Simulation summary

According to PBEsol, Al_3 on clean InP(110) (putative global minimum, unreacted with the surface) (remark: the same calculation in r2SCAN+rVV10 missed its lab check; may include a change of the surface itself; the intact adatom is only metastable; the flat form isn't level) has an energy released per atom when isolated adatoms aggregate into the cluster (positive if exothermic) of 0.30 eV and a detachment energy of one atom to an isolated adatom of 0.64 eV.

According to PBEsol, a 2-atom Mn cluster on a free monolayer of MoS2, with one top S in 16 missing (lowest form found, unreacted with the surface) (remark: the same calculation in r2SCAN+rVV10 missed its lab check; the flat form isn't level) has an average energy per atom needed to remove all atoms of the cluster from the surface to vacuum as free atoms of 2.92 eV.

According to HISS, hydrogen interstitial close to the amorphous Al₂O₃/amorphous Si₃N₄ interface (0.5 Å from interface 2 in a-Al₂O₃, bonded to 1 O for q = +1 and to 2 Al for q = -1, EF at the VBM of a-Si₃N₄, relative to H₂ molecules) (remark: one site in one model; its depth differs with its charge; not checked against measurements) has an E^f (q = +1) of -1.40 eV and an E^f (q = -1) of 3.14 eV.

According to HSE06 on r2SCAN+rVV10 geometries, monoclinic P21/c ZrO₂ with 3.12% cation-site Zn doping and 1.56% of O sites vacant for charge compensation (0% biaxial strain relative to the polar phase's (001) plane, lowest-energy orientation for this phase, one Zr₃₁ZnO₆₃ SQS cell) (remark: not checked against measurements) has an energy above the polar Pca2_1 film of -52.7 meV per formula unit.